Computed values

Compound  Symmetry  Case  Method  N(E) within ~0.2 eV of E_F [states/eV per atom]
hexagonal Zr3O  P6_322, no. 182  (0001) plane strained biaxially by +1%  revTPSS  0.702